Calculated properties

- bare TiN(100) substrate compared with an amorphous Si3N4 substrate exposing 4.3 NH2 and 4.3 NH sites per nm², initial uptake of (2,4-dimethylpentadienyl)(ethylcyclopentadienyl)ruthenium after the inhibitor acetylacetone (enol) (100 Pa; a full layer wherever it stays), P_prec = 10 Pa: transition-state theory on optB88-vdW//r2SCAN+rVV10 (no better than guessing on published processes) (remark: r2SCAN+rVV10 missed its lab check on sticking probabilities; first steps on ideal surfaces, not a film's selectivity; one patch of a glass that a learned potential made; the slab has a lower form; this approach missed its lab check on selectivity; uptake on Si3N4 may be too low; uptake on TiN(100) is rough) lg of the uptake rate on TiN(100) relative to that on Si3N4, at 150 °C 2.0, lg of the uptake rate on TiN(100) relative to that on Si3N4, at 250 °C 1.6, lg of the uptake rate on TiN(100) relative to that on Si3N4, at 350 °C 1.2